{"formula": "Mo2Ag3Co3", "sg": "Amm2", "case": "-1.5% uniaxial strain along [010]", "xc": "r2SCAN meta-GGA", "near-Fermi-level density of states (DOS, window half-width ≈ 0.2 eV) [states/eV per atom]": 0.667, "near-EF spin polarization [%]": 27.97, "max. atomic spin moment ms [Bohr magnetons]": 1.553}